harmonic transition-state theory on RPBE//rev-vdW-DF2 predicts that the reaction Ru(MeCp)2* → Ru(MeCp)* + (MeCp)* on Ru(0001) precovered with 7.5 NH per nm² (1.59 nm² cell) (remark: the layer has a lower arrangement that the search missed; DFT didn't follow the whole path; may be too fast, as any rise to the separated fragments isn't counted; the reactant is unbound in this method, so this means little) has a log10 of the forward rate constant in s⁻¹ (200 °C) of -17.8, a log10 of the forward rate constant in s⁻¹ (300 °C) of -12.4 and a log10 of the forward rate constant in s⁻¹ (400 °C) of -8.6. harmonic transition-state theory on RPBE//rev-vdW-DF2 gives CH3CH2OH(a) → CH3CHOH(a) + H(a) on the Ir(111) surface with a preadsorbed chlorine density of 7.8 atoms/nm² (1.03 nm² cell) (remark: the layer rearranges into a higher form than its reference, and a lower one may exist; the search may have missed a lower arrangement of the layer; the barrier may be too low, as DFT didn't follow the whole path; the reactant is unbound in this method, so this means little) a log10 of the forward rate constant in s⁻¹ (200 °C) of -0.4, a log10 of the forward rate constant in s⁻¹ (300 °C) of 1.7 and a log10 of the forward rate constant in s⁻¹ (400 °C) of 3.3. harmonic transition-state theory on rev-vdW-DF2 gives the reaction Al(C2H5)(dmap)* → Al(dmap)* + C2H5* on Al-terminated NiAl(100) (dmap: 1-dimethylamino-2-propoxide) (remark: this method missed its lab check on barriers; the barrier may be far too high, as the path may not begin at the reactant's lowest pose; no saddle, as the path falls straight to the products) a log10 of the forward rate constant in s⁻¹ (200 °C) of 9.6, a log10 of the forward rate constant in s⁻¹ (300 °C) of 10.1, a log10 of the forward rate constant in s⁻¹ (400 °C) of 10.4 and a log10 of the backward rate constant in s⁻¹ (300 °C, per site at unit coverages) of 6.9. harmonic transition-state theory on RPBE//rev-vdW-DF2 predicts that the surface reaction Rh(CH2CHCH2)3(ads) + O(ads) → Rh(CH2CHCH2)2(CH2CHCH)(ads) + OH(ads) on Rh(211) bearing 7.9 preadsorbed O per nm² (1.78 nm² cell) (remark: the layer rearranges into a higher form than its reference, and a lower one may exist; the barrier may be far too high, as the path may not begin at the reactant's lowest pose; may be too fast, as any rise to the separated fragments isn't counted) has a log10 of the forward rate constant in s⁻¹ (200 °C, per site at unit coverages) of -3.3, a log10 of the forward rate constant in s⁻¹ (300 °C, per site at unit coverages) of -0.5 and a log10 of the forward rate constant in s⁻¹ (400 °C, per site at unit coverages) of 1.5. harmonic transition-state theory on optB88-vdW//rev-vdW-DF2 gives SiH3N(CH3)2* → N(CH3)2* + SiH3* on silicon-terminated tetragonal MoSi2(112) with 16.9 preadsorbed Si atoms/nm² (1.24 nm² cell) (remark: the same calculation in rev-vdW-DF2 missed its lab check on clean surfaces' barriers; the surface itself rearranges; the layer has a lower arrangement that the search missed; the layer rearranges into a lower form than its reference; may be too fast, as any rise to the separated fragments isn't counted) a log10 of the forward rate constant in s⁻¹ (200 °C) of 7.3, a log10 of the forward rate constant in s⁻¹ (300 °C) of 8.1 and a log10 of the forward rate constant in s⁻¹ (400 °C) of 8.7. harmonic transition-state theory on r²SCAN+rVV10//rev-vdW-DF2 predicts that the decomposition of CH3OH* to CH3O* + H* over Mo(321) in the presence of coadsorbed cyclopentadienyl (Cp) at 2.4 nm⁻² (1.67 nm² cell) (remark: the same calculation in rev-vdW-DF2 missed its lab check on clean surfaces' barriers; the layer has a lower arrangement that the search missed) has a log10 of the forward rate constant in s⁻¹ (200 °C) of 11.6, a log10 of the forward rate constant in s⁻¹ (300 °C) of 11.9, a log10 of the forward rate constant in s⁻¹ (400 °C) of 12.1 and a log10 of the backward rate constant in s⁻¹ (300 °C, per site at unit coverages) of -4.3.